PBEsol+D3(BJ) predicts that MgCd3O4 [No. 65] (chemically ordered, Immm) (remark: doubtful: it includes the strain energy of another functional's geometry) has a total-energy difference E − E(ordered Cmmm) of -0.006 meV per atom.
DFT-LDA predicts that Pb2CdSnTe4 [No. 74] (Imma ordered phase, 46% dissimilar pairs) (remark: doubtful: it includes the strain energy of another functional's geometry) has a total-energy difference E − E(ordered Cmmm) of -16.86 meV per atom.
vdW-DF3-opt2 predicts that BaCa3S4 [No. 65] (chemically ordered, Imma) (remark: doubtful: it includes the strain energy of another functional's geometry) has a total-energy difference E − E(ordered Cmmm) of -0.014 meV per atom.